First-principles data

With rev-vdW-DF2, we obtain for BaPdGeSi₂ in I4mm a C33 of 115.1 GPa, a C44 of 46.69 GPa, a Hill-averaged Poisson ratio of 0.262, a polycrystalline longitudinal sound velocity of 4.697 km/s, a transverse sound velocity v_t of the polycrystalline aggregate of 2.667 km/s and an elastic-constant Debye temperature T_D of 319.6 K. With DFT-PBEsol, we obtain for Pt₃Al₂ in P6₃/mmc a C33 of 281.1 GPa, a C44 of 53.85 GPa, a Hill-averaged Poisson ratio of 0.293, a polycrystalline longitudinal sound velocity of 4.748 km/s, a transverse sound velocity v_t of the polycrystalline aggregate of 2.568 km/s and an elastic-constant Debye temperature T_D of 336.7 K. With DFT-PBEsol, we obtain for BaCu₄P₂ in R3̄m a C33 of 157.8 GPa, a C44 of 34.73 GPa, a Hill-averaged Poisson ratio of 0.368, a polycrystalline longitudinal sound velocity of 4.543 km/s, a transverse sound velocity v_t of the polycrystalline aggregate of 2.076 km/s and an elastic-constant Debye temperature T_D of 275.9 K. With DFT-PBEsol, we obtain for MgLaPd₂Al in P4/nmm a C33 of 105.0 GPa, a C44 of 23.74 GPa, a Hill-averaged Poisson ratio of 0.401, a polycrystalline longitudinal sound velocity of 4.013 km/s, a transverse sound velocity v_t of the polycrystalline aggregate of 1.629 km/s and an elastic-constant Debye temperature T_D of 201.7 K. Calculations on BaMgPtGe₂ in I4̄m2 with DFT-PBEsol yield a C33 of 110.1 GPa, a C44 of 50.19 GPa, a Hill-averaged Poisson ratio of 0.261, a polycrystalline longitudinal sound velocity of 4.020 km/s, a transverse sound velocity v_t of the polycrystalline aggregate of 2.285 km/s and an elastic-constant Debye temperature T_D of 271.9 K. Calculations on FeCoPd2P2 in P-4m2 with DFT-PBEsol yield a C33 of 401.2 GPa, a C44 of 45.94 GPa, a Hill-averaged Poisson ratio of 0.350, a polycrystalline longitudinal sound velocity of 5.900 km/s, a transverse sound velocity v_t of the polycrystalline aggregate of 2.833 km/s and an elastic-constant Debye temperature T_D of 411.4 K. Calculations on Ba2PbBr3I3 in P-62m with DFT (r2SCAN) yield a C33 of 38.73 GPa, a C44 of 17.63 GPa, an ω_max(Γ) of the simulation cell of 126.2 cm^-1, a Hill-averaged Poisson ratio of 0.301, a polycrystalline longitudinal sound velocity of 2.939 km/s and a transverse sound velocity v_t of the polycrystalline aggregate of 1.569 km/s. With DFT-PBEsol, we obtain for Hf4SnGe in P4/mcc a C33 of 244.4 GPa, a C44 of 98.66 GPa, a Hill-averaged Poisson ratio of 0.248, a polycrystalline longitudinal sound velocity of 4.383 km/s, a transverse sound velocity v_t of the polycrystalline aggregate of 2.537 km/s and an elastic-constant Debye temperature T_D of 307.9 K.